NbMnNiAl in F-43m (in the NbMnIrAl lattice) was studied in HSE (remark: doubtful: the run may have ended in a false, metastable or unconverged electronic or spin state), where its elastic modulus C11 equals -250.0 GPa and its elastic modulus C12 equals -284.6 GPa.

Within PET-OMat-S (machine-learned potential), ordered BaGa0.5Al0.5 in R3m is found to have an elastic modulus C11 of 44.38 GPa, an elastic modulus C12 of 7.54 GPa, an elastic modulus C13 of -0.66 GPa, an elastic modulus C33 of -0.45 GPa and an elastic modulus C44 of 0.06 GPa.

Cu2CaSiTe4 in I-42m was studied in GGA-PBEsol (remark: doubtful: the cell is unstable against strain in DFT), where its elastic modulus C11 equals 66.30 GPa, its elastic modulus C12 equals 53.28 GPa, its elastic modulus C13 equals 42.17 GPa, its elastic modulus C33 equals 43.80 GPa and its elastic modulus C44 equals -26.22 GPa.

Within PET-OMat-S (machine-learned potential), VCuSn2 in P4/mmm (remark: not the ground state) is found to have an elastic modulus C11 of 113.6 GPa, an elastic modulus C12 of 64.94 GPa, an elastic modulus C13 of 71.47 GPa, an elastic modulus C33 of 127.2 GPa and an elastic modulus C44 of 26.75 GPa.

Cu5WSi4 in P4/mmm was studied in HSE (remark: doubtful: the cell is unstable against strain in DFT), where its elastic modulus C11 equals 127.4 GPa, its elastic modulus C12 equals 181.5 GPa, its elastic modulus C13 equals 97.57 GPa, its elastic modulus C33 equals 234.1 GPa and its elastic modulus C44 equals 17.74 GPa.

Ag2TiF6 in P-31m was studied in r²SCAN (remark: doubtful: the cell is unstable against strain in DFT), where its elastic modulus C11 equals 70.43 GPa, its elastic modulus C12 equals 57.24 GPa, its elastic modulus C13 equals 67.18 GPa, its elastic modulus C33 equals 88.18 GPa and its elastic modulus C44 equals 11.63 GPa.

Au2Al3 in P-3m1 was studied in EAM (force field), where its elastic modulus C11 equals 53.16 GPa, its elastic modulus C12 equals 94.32 GPa, its elastic modulus C13 equals 61.29 GPa, its elastic modulus C33 equals 144.1 GPa and its elastic modulus C44 equals -4.58 GPa.

VCu in Pm-3m was studied in rev-vdW-DF2 (remark: doubtful: the cell is unstable against strain in DFT), where its elastic modulus C11 equals 169.3 GPa, its elastic modulus C12 equals 176.8 GPa and its elastic modulus C44 equals 84.37 GPa.

PbInAlF6 in P312 was studied in r²SCAN (remark: doubtful: the cell is unstable against strain in DFT), where its elastic modulus C11 equals 64.00 GPa, its elastic modulus C12 equals 74.25 GPa, its elastic modulus C13 equals 19.29 GPa, its elastic modulus C33 equals 19.41 GPa and its elastic modulus C44 equals 7.22 GPa.

Within SevenNet-0 (machine-learned potential), BaMnP in P4/nmm is found to have an elastic modulus C11 of 71.43 GPa, an elastic modulus C12 of 20.77 GPa, an elastic modulus C13 of 2.30 GPa, an elastic modulus C33 of 7.61 GPa and an elastic modulus C44 of -0.09 GPa.

NiW3 in Fm-3m was studied in PET-OMat-S (machine-learned potential), where its elastic modulus C11 equals 234.3 GPa, its elastic modulus C12 equals 251.2 GPa and its elastic modulus C44 equals 138.9 GPa.

Within PBEsol+SOC, Rh2AuGe in Fm-3m (remark: doubtful: the cell is unstable against strain in DFT) is found to have an elastic modulus C11 of 254.4 GPa, an elastic modulus C12 of 199.1 GPa and an elastic modulus C44 of -29.43 GPa.

K2CdSnCl6 in R3 (on the lattice of K2CdSnBr6) was studied in PET-OMAD-S (machine-learned potential), where its elastic modulus C11 equals 9.39 GPa, its elastic modulus C12 equals 3.44 GPa, its elastic modulus C13 equals -4.51 GPa, its elastic modulus C33 equals 12.06 GPa and its elastic modulus C44 equals -8.59 GPa.

Within MACE-MPA-0 (machine-learned potential), PbLa2Nb2O9 in I4/mmm is found to have an elastic modulus C11 of 284.1 GPa, an elastic modulus C12 of 63.59 GPa, an elastic modulus C13 of 74.02 GPa, an elastic modulus C33 of 125.3 GPa and an elastic modulus C44 of -157.3 GPa.

Mn2Ni3 in I4/mmm was studied in MACE-MPA-0 (machine-learned potential) (remark: not the ground state; doubtful: it relaxed to a cell whose proportions differ from the given one's by over 8%), where its elastic modulus C11 equals 157.2 GPa, its elastic modulus C12 equals 162.8 GPa, its elastic modulus C13 equals 128.9 GPa, its elastic modulus C33 equals 208.5 GPa and its elastic modulus C44 equals 104.3 GPa.

Within PET-OMat-S (machine-learned potential), Nb4Cr in I4/m is found to have an elastic modulus C11 of 208.5 GPa, an elastic modulus C12 of 184.9 GPa, an elastic modulus C13 of 145.1 GPa, an elastic modulus C33 of 262.0 GPa and an elastic modulus C44 of -6.53 GPa.